α-Al$_{2}$O$_{3}$, Co replacing Al ($\mathrm{Co_{Al}}$), charge -1, spin 3/2, about C3 symmetry, nucleus: Al with 6 O at 1.81 to 1.98 Å, 3.57 Å from the atom with the most spin, mean of 3 alike / r2SCAN on HSE06 geometries / aluminum-27 nuclear quadrupole coupling eQV_zz/h: -3.67 MHz / atomic spin population (Voronoi partitioning): 0.001 electrons